Calculated properties

## BiKSr(10-10) surface (No. 194), 5.1 Å thick
MACE-MPA-0 (machine-learned potential) results
γ_surf: 0.61 J/m^2

## FePd8(110) surface (No. 139), 11.6 Å thick
HSE06 results
remark: doubtful: it includes the strain energy of another functional's geometry
γ_surf: 1.46 J/m^2

## PtNi2 (Cmcm), (010) surface, 11.0 Å film
r²SCAN+rVV10 results
remark: doubtful: it includes the strain energy of another functional's geometry
γ_surf: 2.47 J/m^2

## Hf2AsP (P63/mmc), (11-20) surface, 7.4 Å film
r²SCAN results
remark: doubtful: it includes the strain energy of another functional's geometry
γ_surf: 1.79 J/m^2

## EuCl2 (Pnma), (010) surface, 6.6 Å film
MACE-MPA-0 (machine-learned potential) results
γ_surf: 0.25 J/m^2

## AsAuC2Ta4(11-20) surface (No. 187), 8.1 Å thick
PBEsol results
γ_surf: 2.70 J/m^2

## Ag4Al7(001) surface (No. 12), 6.6 Å thick
BEEF-vdW results
remark: doubtful: it includes the strain energy of another functional's geometry
γ_surf: 0.97 J/m^2

## SSe2Sr3(010) surface (No. 71), 6.1 Å thick
PBEsol results
γ_surf: 0.39 J/m^2

## Pt2SnY2(100) surface (No. 127), 3.8 Å thick
r²SCAN results
γ_surf: 1.43 J/m^2

## Al3Ir(0001) surface (No. 194), 15.5 Å thick
PET-OMat-S (machine-learned potential) results
γ_surf: 1.21 J/m^2

## O4SbSc(001) surface (No. 14), 13.2 Å thick
PBEsol results
γ_surf: 1.41 J/m^2

## baddeleyite-type NOTa(110) surface, 10.5 Å thick
PBEsol results
γ_surf: 1.85 J/m^2